Computed values

compound  symmetry  case  theory  remark  result
NbAu2  P6/mmm, hexagonal  -  r²SCAN + spin-orbit coupling  not checked against measurements; the lattice has imaginary phonons at 295 K in one or more functionals  total Fermi surface area, summed over both spins 17.4 Å⁻²; average carrier speed at the Fermi level 7.78 ×10⁵ m/s; density of states at the Fermi level 0.264 states/(eV atom)
4H-SiC  P63mc  F on C's site, on the 2b site with 4 Si neighbours at a mean 1.88 Å  r²SCAN  -  Bader charge on F for defect charge state q = +3 -0.91 e; Bader charge on F for defect charge state q = +2 -0.97 e; Bader charge on F for defect charge state q = +1 -1.00 e; Bader charge on F for defect charge state q = 0 -0.96 e; Bader charge on F for defect charge state q = -1 -0.95 e
Ir  Fm-3m  (701) surface, unreconstructed, vicinal to (100)  PBEsol  not checked against measurements  specific surface energy 3.44 J m-2
Cu(CH3N(CH3)CH2C(CH3)O)(dmap) adsorbed on Al-terminated θ-CuAl2(001)  -  dmap: 1-dimethylamino-2-propoxide  rev-vdW-DF2  this method missed its lab check; a bond is so stretched that an adsorbate may be little more than its pieces; some starts fell apart, so it may be short-lived  reaction energy of formation from solid copper and the gases CH4, H2O, NH3 and H2 6.05 eV
*AlClI3 → *AlClI2 + *I on the Al/Ni-terminated NiAl(110) facet  -  -  harmonic transition-state theory on r²SCAN+rVV10//rev-vdW-DF2  the same calculation in rev-vdW-DF2 missed its lab check on barriers; a pose with a barely broken bond is lower; the saddle has no imaginary mode on a rigid slab  log₁₀(k_−1/s⁻¹), reverse step, per site with θ = 1 for each reacting adsorbate, T = 300 °C 12.2
a-Al2O3 with a surface OH coverage of 7.2 per nm²  -  reaction C3H9OSi* + H* → C3H10OSi at a full inhibitor layer of (dimethylamino)trimethylsilane (bound by SiMe3(NMe2) + H* → SiC3H9* + C2H7N; 2.7 per nm²), 1.11 nm² cell  transition-state theory on rev-vdW-DF2//r²SCAN+rVV10  r2SCAN+rVV10 missed its lab check on layers' densities and losses; one patch of a glass that a learned potential made; the slab has a lower form  lg(r_net / s⁻¹) per site, competing pathways excluded, T = 150 °C 1.3; lg(r_net / s⁻¹) per site, competing pathways excluded, T = 250 °C 4.7; lg(r_net / s⁻¹) per site, competing pathways excluded, T = 350 °C 7.0; lg(r_net / s⁻¹) per site, competing pathways excluded, T = 450 °C 8.6
isolated system of one neutral argon atom and one neutral selenium atom  -  lowest electronic state found, relative to the separate atoms  scalar-relativistic r²SCAN  not checked against measurements  interatomic potential energy U(r) at r = 0.2 Å 11288.1 eV; interatomic potential energy U(r) at r = 0.25 Å 6906.8 eV; interatomic potential energy U(r) at r = 0.3 Å 4481.1 eV; interatomic potential energy U(r) at r = 0.35 Å 3073.0 eV; interatomic potential energy U(r) at r = 0.4 Å 2209.7 eV; interatomic potential energy U(r) at r = 0.45 Å 1626.0 eV
clean amorphous InGaZnO4  -  C atom (bonded to 3 H and Zn, and to Zn of the surface) of intact adsorbed ZnMe2, coverage 0.86 per nm²  PBEsol ΔSCF on r²SCAN+rVV10 geometries  its lab check passed, but had no case like this; one small patch, and a learned potential made the glass; at best metastable, as a reacted form is lower  EB(C 1s) (adsorbate-free surface E_vac = 0, calibrated to one experimental line) 290.25 eV
MoO(OH)Cl2* → MoO2Cl2* + H* on the Mo/N-terminated β-Mo2N(001) surface  -  -  rev-vdW-DF2  this method puts whole depositions too far uphill  ΔE of reaction with adsorbates at infinite separation -0.61 eV
aqueous [Cu(C3H3N2)2]⁻ ion  -  linear, singlet, ligand bound by 2 ring N; ligand, in any protonation state: pyrazole  B3LYP-D4/C-PCM with no outer waters  -  harmonic frequency of the highest-energy normal mode 3251 cm⁻¹
elementary step CH3C* + O* → CH2C* + OH* on Ni(111)  -  -  rev-vdW-DF2  -  transition-state C–H bond length for the bond being broken 1.47 Å; length of the forming H-O bond in the transition state 1.20 Å; magnitude of the TS imaginary frequency with the slab atoms held fixed 1470 cm⁻¹; total net Bader charge of the adsorbed species in the TS geometry -1.00 e; ΔZPE‡ (forward) -0.17 eV
excess Sn atom in non-crystalline Ta4N5  -  relaxed from the largest voids, mean over sites  RPBE on r²SCAN geometries  the same calculation in r2SCAN missed its lab check; a learned potential made the glass; other atoms move most in some hops; the glass settled further at some sites; single hops understate the barrier to diffusion  migration barrier of the lowest-energy single hop, relative to its starting site 1.89 eV; E_sol at the TS of the minimum-barrier hop (vs. bulk Sn) 3.98 eV